Calculated properties

With DFT-r2SCAN, we obtain for a gallium substitutional on silicon (Ga_{Si}) (site 2 of 2) in ScSi2NbO8 (I-4, no. 82) (1/4 substitution) a substitution energy E_sub of 4.62 eV.

Calculations on an iron substitutional on nickel (Fe_{Ni}) (next to 6 Co, 4 Cr and 2 Ni) in Ni3Co3Cr2 (Pmmm, no. 47) (1/12 substitution) with DFT-PBEsol (remark: doubtful) yield a substitution energy E_sub of -0.13 eV.

Calculations on a cobalt substitutional on zinc (Co_{Zn}) (next to 10 Zn) in Zn11NiMg (P-1, no. 2) (1/22 substitution) with PET-OMat-S (machine-learned potential) (remark: doubtful) yield a substitution energy E_sub of -0.56 eV.

With DFT-HSE06, we obtain for a phosphorus substitutional on sulfur (P_{S}) in ordered Hg0.5Cd0.5S0.5Te0.5 (R3m, no. 160) (1/7 substitution) (remark: doubtful: it includes the strain energy of another functional's geometry) a substitution energy E_sub of 1.43 eV.

With r2SCAN+SOC, we obtain for Au substituting for Al in Pt3Al (P4/mbm) (1 in 8) (remark: doubtful: it includes the strain energy of another functional's geometry) a substitution energy E_sub of 3.65 eV.

Calculations on a tin substitutional on gallium (Sn_{Ga}) (next to 4 Sb) in Al2Ga4AsSb5 (P1, no. 1) (1/12 substitution) with DFT-HSE06 (remark: doubtful: it includes the strain energy of another functional's geometry) yield a substitution energy E_sub of 1.43 eV.

With DFT-r2SCAN, we obtain for a boron substitutional on carbon (B_{C}) (site 1 of 3) in Ag2CO3 (P-6, no. 174) (1/6 substitution) (remark: doubtful) a substitution energy E_sub of -2.03 eV.

With rVV10, we obtain for a substitutional zinc dopant (Zn_{Nb}) in Nb (1/32 substitution) (remark: doubtful: it includes the strain energy of another functional's geometry) a substitution energy E_sub of 0.09 eV.

Calculations on an indium substitutional on palladium (In_{Pd}) in Ni3PdCa2As4 (P-4m2, no. 115) (1/4 substitution) with r2SCAN+SOC (remark: doubtful: it includes the strain energy of another functional's geometry) yield a substitution energy E_sub of 1.06 eV.

Calculations on a lead substitutional on magnesium (Pb_{Mg}) in CuAu3Mg (C2/c, no. 15) (1/6 substitution) with r2SCAN+rVV10 (remark: doubtful: it includes the strain energy of another functional's geometry) yield a substitution energy E_sub of 1.80 eV.

Calculations on Au substituting for Pd in CoPdZn6 (P4/mmm) (1 in 4) with DFT-PBEsol yield a substitution energy E_sub of 0.89 eV.

Calculations on a manganese substitutional on nickel (Mn_{Ni}) in Ga5Ni (I4/mcm, no. 140) (1/4 substitution) with MACE-MPA-0 (machine-learned potential) yield a substitution energy E_sub of 0.39 eV.

Calculations on an arsenic substitutional on selenium (As_{Se}) in ordered PbS0.75Se0.25 (Pmmm, no. 47) (1/4 substitution) with MACE-MPA-0 (machine-learned potential) (remark: doubtful: it includes the strain energy of another functional's geometry) yield a substitution energy E_sub of 1.42 eV.

Calculations on a phosphorus substitutional on silicon (P_{Si}) (site 4 of 5) in Si4C (C2, no. 5) (1/32 substitution) with DFT-r2SCAN yield a substitution energy E_sub of 1.14 eV.

With r2SCAN+SOC, we obtain for a gold substitutional on silver (Au_{Ag}) (next to 12 Ag) in Ag4Pt (R-3m, no. 166) (1/28 substitution) (remark: doubtful: it includes the strain energy of another functional's geometry) a substitution energy E_sub of -0.23 eV.

With DFT-PBEsol, we obtain for an arsenic substitutional on selenium (As_{Se}) in InHg2CsSe4 (I222, no. 23) (1/16 substitution) a substitution energy E_sub of 1.73 eV.

With DFT-HSE06, we obtain for a tin substitutional on phosphorus (Sn_{P}) in NiAs-type AlP (1/18 substitution) (remark: doubtful: it includes the strain energy of another functional's geometry) a substitution energy E_sub of 2.43 eV.

Calculations on Li substituting for Cu in La2Ni3CuAs4 (P-4m2) (1 in 4) with DFT-HSE06 (remark: doubtful: it includes the strain energy of another functional's geometry) yield a substitution energy E_sub of -0.65 eV.

Calculations on a mercury substitutional on indium (Hg_{In}) (site 2 of 3) in ordered In0.375Ga0.5Al0.125N (R3m, no. 160) (1/9 substitution) with DFT-PBEsol yield a substitution energy E_sub of 2.88 eV.

Calculations on Sn substituting for Pt in A15 Cr3Pt (Pm-3n) (1 in 8) with DFT (LDA) (remark: doubtful: it includes the strain energy of another functional's geometry) yield a substitution energy E_sub of 0.94 eV.

With MACE-MPA-0 (machine-learned potential), we obtain for a bismuth substitutional on silicon (Bi_{Si}) (next to 3 Ge and 1 Sn) in Sn5Ge4Si3 (P3m1, no. 156) (1/9 substitution) a substitution energy E_sub of 0.12 eV.

With DFT-PBEsol, we obtain for a chlorine substitutional on bromine (Cl_{Br}) in TiTlCs2Br6 (I4/mmm, no. 139) (1/18 substitution) a substitution energy E_sub of -0.35 eV.

Calculations on an indium substitutional on cadmium (In_{Cd}) (site 2 of 2) in ordered Cd0.75Zn0.25S (P-4m2, no. 115) (1/12 substitution) with rVV10 (remark: doubtful: it includes the strain energy of another functional's geometry) yield a substitution energy E_sub of 0.67 eV.

With optB88-vdW, we obtain for a bismuth substitutional on niobium (Bi_{Nb}) in VNbO5 (Pnma, no. 62) (1/4 substitution) (remark: doubtful: it includes the strain energy of another functional's geometry) a substitution energy E_sub of 8.80 eV.

With DFT-PBEsol, we obtain for a hafnium substitutional on niobium (Hf_{Nb}) in MoNbTaP3 (Amm2, no. 38) (1/5 substitution) a substitution energy E_sub of -0.24 eV.

With r2SCAN+rVV10, we obtain for a scandium substitutional on yttrium (Sc_{Y}) (15-fold site) in Co12Y2P7 (P-6, no. 174) (1/4 substitution) (remark: doubtful: it includes the strain energy of another functional's geometry) a substitution energy E_sub of -0.08 eV.

With DFT-r2SCAN, we obtain for Sr substituting for Zr in Zr4Co7Ge6 (Im-3m) (1 in 8) a substitution energy E_sub of 2.53 eV.

With optB88-vdW, we obtain for a bismuth substitutional on scandium (Bi_{Sc}) in Sc2SrO4 (Cmcm, no. 63) (1/12 substitution) a substitution energy E_sub of 7.04 eV.

Calculations on a calcium substitutional on antimony (Ca_{Sb}) (6-fold site) in Sb4Te3 (R-3m, no. 166) (1/16 substitution) with TM yield a substitution energy E_sub of -2.91 eV.

With r2SCAN+rVV10, we obtain for a cobalt substitutional on copper (Co_{Cu}) in SnCuAg2Se4 (I-4, no. 82) (1/4 substitution) (remark: doubtful: it includes the strain energy of another functional's geometry) a substitution energy E_sub of -0.29 eV.

Calculations on a lanthanum substitutional on yttrium (La_{Y}) in InZn2Y2 (P4/mbm, no. 127) (1/12 substitution) with r2SCAN+D3(BJ) yield a substitution energy E_sub of 0.39 eV.

Calculations on Ge substituting for Si in LaAu6Si2 (P4/mmm) (1 in 8) with DFT-r2SCAN yield a substitution energy E_sub of 0.25 eV.